Computed values

r2SCAN meta-GGA run on HgMg3S2Se2 (P3m1), -2% biaxial strain in the (11-20) plane finished: strain energy per atom = 4.802 meV per atom, mean in-plane normal stress in the tension-positive convention = -1.455 GPa